We ran GGA-PBEsol on Au$_3$Sn in I4/mmm, #139 and found that its formation energy is -0.08 eV/atom.
We ran Stillinger-Weber (force field) on Cd$_2$Zn$_2$S$_3$Te in R3m, #160 (remark: without LO-TO splitting) and found that its maximum zone-center phonon frequency (no LO-TO splitting) is 439 1/cm.
We ran r²SCAN+D3(BJ) on Hf$_2$TiS$_4$Se$_2$ in Cm, #8 (remark: doubtful: it includes the strain energy of another functional's geometry) and found that its formation energy is -1.66 eV/atom.
We ran r²SCAN+rVV10 on Pb3As2O8 in C2/m and found that its formation energy is -1.52 eV/atom. As measured, Pb3As2O8 (phase not stated) has a formation enthalpy of -1780.2 kJ/mol, or -1.4193 eV/atom (single crystal, 298.15 K).
When NiAg$_5$In$_4$ in C2/m, #12 (+2.4% (001) biaxial strain) is calculated with r²SCAN, the density of electronic states g(E) within roughly 0.2 eV on either side of the Fermi level is 0.424 states/eV per atom and the mean biaxial stress (tension positive) is 2.089 GPa.
We ran MACE-MPA-0 (machine-learned potential) on MgFe$_2$B$_2$ in I4/mmm, #139 (remark: not the ground state) and found that its lowest Γ-point phonon frequency excluding acoustic modes (imaginary reported as negative) is 170.0 1/cm.
When CuIn$_2$SbSe$_2$ in I-4m2, #119 (fixed CuIn$_2$AsSe$_2$ cell) is calculated with HSE, the calculated bandgap energy is 0.44 eV.
We ran PET-OMat-S (machine-learned potential) on IrAgZnGa in F-43m, #216 and found that its formation energy is -0.12 eV/atom.
When Sc$_8$Fe$_3$RuPd$_4$ in I4/mmm, #139 (under an applied pressure of 9 GPa) is calculated with r²SCAN, the a-axis length is 6.300 angstrom, the lattice parameter c is 12.53 angstrom, the D$_{calc}$ is 7.038 g cm⁻³, the average nearest-neighbor distance ⟨d$_{NN}$⟩ is 2.684 angstrom, the distance from scandium to the closest atom in its first coordination shell is 2.648 angstrom and the distance from scandium to the furthest atom in its first coordination sphere is 3.334 angstrom.
When NaBaPbNbO$_6$ in F-43m, #216 is calculated with TASK (remark: doubtful), the harmonic average of the effective mass of holes over crystal directions is 1.521 m_e.
We ran mBJ on BaCaZr$_2$O$_6$ in Amm2, #38 (fixed BaCaTi$_2$O$_6$ cell) and found that its CBM effective mass is 0.59 m_e.
When Hf$_3$Zr$_3$PtLi in R3, #146 is calculated with HSE12s+SOC, the cell volume per atom is 20.5 A^3/atom.
When Ga$_2$AlN$_3$ in Cm, #8 (Cm ordered phase, 50% dissimilar pairs) is calculated with GGA-PBEsol, the total energy with respect to the Cm configuration with 44% unlike-atom pairs is -1.599 meV atom⁻¹.
We ran BLYP on LaOs$_2$Cd$_2$C in P4/mmm, #123 and found that its density of electronic states g(E) within roughly 0.2 eV on either side of the Fermi level is 0.650 states/eV per atom.
When Mg2Cd3ZnS6 in P2/m (-1% uniaxial strain along [001]) is calculated with HSE06@PBE, the calculated bandgap energy is 1.13 eV.
When NdNiAl2 in Cmcm (-1% uniaxial strain along [001]) is calculated with r²SCAN, the density of electronic states g(E) within roughly 0.2 eV on either side of the Fermi level is 0.618 states/eV per atom, the spin polarization P close to the Fermi level is 2.11 % and the largest on-site spin moment is 2.901 Bohr magnetons.
When TiCr$_6$Ge$_6$ in P6/mmm, #191 is calculated with GGA-PBEsol, the cell volume per atom is 13.3 A^3/atom.
We ran HSE06+D3 on Ga$_7$AlTeSe$_7$ in P3m1, #156 (+0.5% uniaxial strain parallel to [1-100]) and found that its calculated bandgap energy is 1.51 eV.
When Rh$_4$Au$_2$Ni$_5$ in P-1, #2 is calculated with GGA-PBEsol, the cell volume per atom is 12.8 A^3/atom.
When molybdenum trisulfide in Pnma, #62 (-1.2% (001) biaxial strain) is calculated with non-SCC DFTB+LJ (tight binding) (remark: doubtful), the harmonic average of the effective mass of holes over crystal directions is 1.618 m_e.
When CoNi$_4$Au$_3$ in Cmmm, #65 is calculated with PET-OMat-S (machine-learned potential), the bulk elastic modulus is 170 GPa.
We ran HSE on HfZr$_3$Si$_8$ in Cm, #8 (Cm site ordering) and found that its calculated bandgap energy is 0.00 eV.
When AuCrFe2N in P4/mmm, no. 123 is calculated with PBEsol+SOC, the density of electronic states g(E) within roughly 0.2 eV on either side of the Fermi level is 1.011 states/eV per atom, the largest on-site spin moment is 2.223 Bohr magnetons and the magnitude of the largest atomic orbital magnetic moment is 0.055 Bohr magnetons.
We ran GGA-PBEsol on PrSCl in P4/nmm, #129 and found that its total magnetic moment per atom is 0.67 μ_B/atom.